DFT results

* TiNi3Sb4 in P-3m1, #164: r2SCAN+rVV10 average volume per atom 18.0 Å³/atom